r²SCAN with semicore states predicts that an O atom (bonded to 4 In at 2.07 to 2.32 Å) in amorphous InGaZnO4 of low density (5.53 g/cm³) (defect-free, quenched sample 3) (remark: such values missed their lab check; a learned potential made the glass; the sign means little, as η is near 1) has a ¹⁷O QCC (C_Q) of 2.39 MHz.
ωB97M-V/SMD//B3LYP-D4 predicts that the process HF + SiH(GeH3)(SiH3)2 → SiHF(GeH3)(SiH3) + SiH4 in the aqueous phase (undissociated molecules at 1 mol/L in pure water, no explicit solvent) (remark: checked against only a few measurements; the continuum hydrates HF too weakly) has a reaction free energy at 25 °C of -94.2 kJ/mol and an Eel(products) − Eel(reactants) of -85.6 kJ/mol.
transition-state theory on optB88-vdW//r²SCAN+rVV10 predicts that the reaction Ru(tmm)(CO)3 → C7H5O3Ru* + H* (by C-H scission, and then H2O leaves to the gas, taking the surface's OH with it; Ru(tmm)(CO)3 = tricarbonyl(trimethylenemethane)ruthenium) on w-CoO(0001) with a bridging OH density of 5.7 × 10¹⁴ cm⁻² (Co native oxide model) (1.40 nm² cell, gas at 10 Pa) (remark: r2SCAN+rVV10 missed its lab check on sticking probabilities; a lower path may exist; this method nearly closes the oxide's gap; with estimated vibrations) has an Arrhenius Ea of the reaction from the adsorbed state at 250 °C of 0.78 eV, a log10 of the surface reaction rate constant relative to the adsorbed state, k in s⁻¹, T = 250 °C of 5.0, a decadic logarithm of the reverse reaction rate constant, k in s⁻¹, at 250 °C of 8.3 and a log10 of the reaction probability per impingement at T = 250 °C of -9.1.
GGA-PBEsol gives m-phase ZrO2 (P21/c) containing scandium at 6.25% and tantalum at 6.25% of all cations (stress-free, one quasi-random Zr28Sc2Ta2O64 cell) (remark: not checked against measurements) a total energy difference with respect to the polar Pca2_1 polymorph of -53.8 meV per formula unit.
r²SCAN+rVV10 predicts that one CO2 molecule in amorphous Si:H at 10 at.% H concentration (cell composition H12Si108) (at one cell's lowest site, centred 2.11 Å from the nearest atom of the undisturbed glass, closest contact O to H 2.26 Å) (remark: not checked against measurements; a learned potential made the glass; for the intact gas, which may also react with the glass) has a solution energy (relative to the free gas, negative if bound) of 0.09 eV and a zero-point vibrational energy (ZPVE) correction to the solution energy of 0.03 eV.
r²SCAN gives an O atom (bonded to 3 In and 1 Zn; 3.78 Å from the defect) at an O vacancy holding one H (charge +1; as H on metal; the missing O was bonded to 3 In and 1 Zn; nearest metals Zn at 1.6 Å, In at 2.1 Å, In at 2.6 Å, Zn at 3.0 Å and In at 3.0 Å) in amorphous indium gallium zinc oxide with an atomic ratio of In:Ga:Zn = 5:1:3 (remark: such values missed their lab check; a learned potential made the glass) a ¹⁷O QCC (C_Q) of -1.33 MHz and an EFG asymmetry parameter η of 0.38.
GGA-PBEsol predicts that a lone copper adatom at an A step on Cu(111) whose edge has tungsten in every second site (remark: the same calculation in r2SCAN+rVV10 missed its lab check on barriers; the added element's arrangement is assumed) has a terrace hopping barrier, upper terrace of 0.103 eV, an activation energy for adatom hopping along the foot of the step of 0.441 eV, an interlayer hopping barrier Ea, upper step edge → lower terrace of 0.279 eV, an EES (hopping), descent saddle relative to terrace saddle of -0.178 eV, a step-descent barrier by exchange, from the upper step edge of 0.132 eV and an Ehrlich-Schwoebel (ES) barrier, exchange mechanism, as descent saddle minus terrace saddle of -0.325 eV.
r²SCAN+rVV10 gives 12.5 cat.% Y-doped tetragonal (P42/nmc) ZrO2 with charge-compensating vacancies on 3.12% of the oxygen sites and the dopants filling consecutive cation planes perpendicular to the c axis of the polar phase (stress-free, Zr28Y4O62 cell) a cell volume normalised by the number of cation sites of 33.97 Å^3.
r²SCAN gives amorphous indium gallium oxide (In:Ga = 3:1 in atomic ratio) with interstitial oxygen (at a site where it rests at charge 0 as a peroxide ion, with O bonded to In at 2.12 Å, In at 2.24 Å, and O bonded to In at 2.20 Å, In at 2.28 Å) (remark: a learned potential made the glass; not checked against measurements, and a related check on crystals missed; one site in one model) a (0/2-) thermodynamic transition level above the valence band edge of 0.91 eV.
PBEsol on HSE06 geometries predicts that F in an interstitial position (F_i) in zinc-blende SiGe (an ordered alloy, charge 0, spin 1/2, about Cs symmetry, nucleus: Si with 4 Ge at 2.36 to 2.40 Å, 2.36 Å from the atom with the most spin, mean of 3 alike) (remark: this charge is never the stable one; the isotropic part lacks core polarization) has an A_iso(²⁹Si) of -68.7 MHz and an anisotropic HF interaction constant b for ²⁹Si (defined by A∥ = a + 2b) of -2.48 MHz.
PBE0-D3(BJ)//ωB97X-D3(BJ) predicts that the gas-phase oxidative-addition pathway from Mo(CO)5 + H2O to MoH(OH)(CO)5 (remark: the same calculation in ωB97M-V missed its lab check on transition metals' reaction enthalpies) has a ΔrH(298 K) of 39.7 kJ/mol.
r²SCAN-D4/SMD//B3LYP-D4 with no outer waters predicts that the aqueous conversion of [Zn(C2H7NO)(OH)(H2O)]⁺ (distorted tetrahedral, singlet, ligand bound by 1 alcohol OH and 1 amine N, protonated at coordinated alcohol O) to [Zn(C2H7NO)(OH)(H2O)3]⁺ (trigonal bipyramidal, singlet, ligand bound by 1 amine N, protonated at alcohol O) (balanced by liquid water; ligand, in any protonation state: ethanolamine) (remark: not checked against measurements) has a standard Gibbs energy difference (products − reactants) at 25 °C of 3.3 kJ/mol.